[r²SCAN+U] TiWO4 (P2/m): average on-site harmonic force constant for titanium = 275 N/m, average on-site harmonic force constant for tungsten = 425 N/m, average on-site harmonic force constant for oxygen = 211 N/m
[r2SCAN meta-GGA] BaP3 (C2/m): average on-site harmonic force constant for barium = 68 N/m, average on-site harmonic force constant for phosphorus = 156 N/m
[r²SCAN+U] SrBiMnFeO6 (R3): average on-site harmonic force constant for strontium = 121 N/m, average on-site harmonic force constant for bismuth = 155 N/m, average on-site harmonic force constant for manganese = 417 N/m, average on-site harmonic force constant for iron = 232 N/m, average on-site harmonic force constant for oxygen = 164 N/m
[r²SCAN+rVV10] Bi3ScS6 (P21/m): average on-site harmonic force constant for bismuth = 113 N/m, average on-site harmonic force constant for scandium = 77 N/m, average on-site harmonic force constant for sulfur = 94 N/m
[r2SCAN meta-GGA] LiNi2P2 (I4/mmm): average on-site harmonic force constant for lithium = 21 N/m, average on-site harmonic force constant for nickel = 143 N/m, average on-site harmonic force constant for phosphorus = 206 N/m
[r²SCAN+rVV10] FeMo2O8(O2) (P-1): average on-site harmonic force constant for iron = 252 N/m, average on-site harmonic force constant for molybdenum = 701 N/m, average on-site harmonic force constant for oxygen = 272 N/m
[r2SCAN meta-GGA] CuCr4GeS8 (F-43m): average on-site harmonic force constant for copper = 66 N/m, average on-site harmonic force constant for chromium = 192 N/m, average on-site harmonic force constant for germanium = 150 N/m, average on-site harmonic force constant for sulfur = 144 N/m
[r2SCAN meta-GGA] Na4Mg(SCN)6 (P-31c): average on-site harmonic force constant for sodium = 26 N/m, average on-site harmonic force constant for magnesium = 148 N/m, average on-site harmonic force constant for carbon = 772 N/m, average on-site harmonic force constant for nitrogen = 624 N/m, average on-site harmonic force constant for sulfur = 218 N/m
[r2SCAN meta-GGA] BaLaCuO2(BO3) (P4bm): average on-site harmonic force constant for barium = 97 N/m, average on-site harmonic force constant for lanthanum = 193 N/m, average on-site harmonic force constant for copper = 194 N/m, average on-site harmonic force constant for boron = 590 N/m, average on-site harmonic force constant for oxygen = 218 N/m
[r2SCAN meta-GGA] Na2PbO2 (Pbcn): average on-site harmonic force constant for sodium = 59 N/m, average on-site harmonic force constant for lead = 208 N/m, average on-site harmonic force constant for oxygen = 128 N/m
[r2SCAN meta-GGA] CaSbAsO6 (P-31c): average on-site harmonic force constant for calcium = 111 N/m, average on-site harmonic force constant for antimony = 633 N/m, average on-site harmonic force constant for arsenic = 568 N/m, average on-site harmonic force constant for oxygen = 258 N/m
[r2SCAN meta-GGA] TiAl3-type VPt3: average on-site harmonic force constant for vanadium = 120 N/m, average on-site harmonic force constant for platinum = 189 N/m